| compound | space group | case | method | remark | optical absorption threshold at 10 per micron [eV] | reflectance R at λ = 589 nm [%] | n at 589 nm | optical constant k at λ = 589 nm | n at 193 nm | optical constant k at λ = 193 nm | experiment |
|---|---|---|---|---|---|---|---|---|---|---|---|
| HfTiFe3P2 | R3m | - | r2SCAN | - | 1.359 | 55.34 | 5.063 | 2.929 | 1.943 | 2.207 | - |
| orthorhombic perovskite ScYO3 | - | +0.5% uniaxial strain along [100] | r2SCAN | - | 5.423 | 12.91 | 2.122 | 0.000 | 2.843 | 0.993 | - |
| Cd2As2O7 | P-1 | - | r2SCAN | - | 4.388 | 9.642 | 1.901 | 0.000 | 1.914 | 0.609 | - |
| InGaB2As4 | Cm | at 2.5 GPa | HSE06 | - | 2.740 | 32.15 | 3.610 | 0.172 | 2.109 | 3.100 | - |
| BaSr2AsPO8 | R3m, No. 160 | - | HSE06 | - | 7.376 | 7.444 | 1.750 | 0.000 | 2.012 | 0.001 | - |
| Cd2PtPd2O8 | C2/m, No. 12 | - | HSE12 | - | 3.518 | 19.57 | 2.586 | 0.000 | 2.537 | 1.699 | - |
| Mg3BN3 | P4/mmm, No. 123 | -1% biaxial strain in the (001) plane | HSE12s | - | 4.725 | 12.05 | 2.061 | 0.055 | 2.210 | 0.447 | - |
| BaSrP2O6 | Cm | - | PBEsol | - | 1.581 | 23.31 | 1.478 | 1.253 | 2.041 | 0.358 | - |
| CuSiBiS | R3m | - | HSE06 | - | 2.138 | 34.28 | 3.773 | 0.429 | 2.083 | 1.840 | - |
| high-pressure clinoenstatite (MgSiO3) | - | +1% biaxial strain in the (100) plane | DD-RSH-CAM | - | 10.21 | 4.516 | 1.540 | 0.000 | 1.615 | 0.000 | unstrained MgSiO3 (clinoenstatite): refractive index 1.654 (at 589 nm, single listed index) |
| AlYO2S | P4mm, No. 99 | -1.2% biaxial strain in the (001) plane | LAK | - | 5.122 | 12.77 | 2.112 | 0.000 | 2.825 | 0.817 | - |
| SnHgCa2 | Fm-3m, No. 225 | - | MGGAC | - | 0.412 | 57.94 | 2.253 | 3.293 | 0.811 | 1.622 | - |
| Cu2SO3 | P21/c, No. 14 | -1.6% biaxial strain in the (010) plane | HSE06 | - | 3.580 | 14.14 | 2.205 | 0.000 | 1.924 | 0.894 | - |
| Li2CdSiS2Se2 | Pm | - | r2SCAN | - | 3.549 | 17.22 | 2.418 | 0.000 | 2.323 | 1.231 | - |
| chalcopyrite InAgSe2 | - | +2.4% uniaxial strain along [001] | rMGGAC | doubtful: the run may have ended in a false, metastable or unconverged electronic or spin state | 2.586 | 21.70 | 2.712 | 0.275 | 2.428 | 1.676 | unstrained InAgSe2 (chalcopyrite, I-42d): refractive index 2.62 (at 10600 nm) |
| Sn2PbSrK2O7 | P3, No. 143 | - | r2SCAN | - | 3.437 | 10.14 | 1.934 | 0.000 | 1.620 | 0.625 | - |
| BaAs3 | P21/c, No. 14 | on the lattice of BaP3 | revPBE0 | - | 2.486 | 33.50 | 3.748 | 0.002 | 2.310 | 2.346 | - |
| CaGeP2O8 | C2/c, No. 15 | - | HSE06 | - | 7.405 | 6.743 | 1.702 | 0.000 | 1.916 | 0.000 | - |
| Ag2BaGeSSe3 | Cm, No. 8 | - | r2SCAN | - | 2.289 | 27.70 | 3.204 | 0.231 | 2.047 | 1.756 | - |
| Cu2BeGeS4 | I-4, No. 82 | -1.5% biaxial strain in the (001) plane | MGGAC | - | 2.463 | 24.91 | 2.993 | 0.026 | 2.457 | 1.343 | - |
| PbCd2Se2Te | P3m1, No. 156 | - | PBEsol | - | 1.628 | 28.34 | 3.108 | 0.687 | 1.495 | 1.784 | - |
| RuCrP | Pnma, No. 62 | - | r2SCANh | - | 1.248 | 54.26 | 4.971 | 2.796 | 1.955 | 2.009 | - |
| InSiTe3 | P-31m, No. 162 | +3% shear strain between [11-20] and [1-100] | HSE06+D3(BJ) | - | 1.839 | 37.26 | 3.905 | 0.915 | 1.704 | 2.581 | - |
| BeCd3TeS3 | Amm2 | - | PBEsol0 | - | 3.998 | 17.20 | 2.417 | 0.000 | 2.671 | 1.350 | - |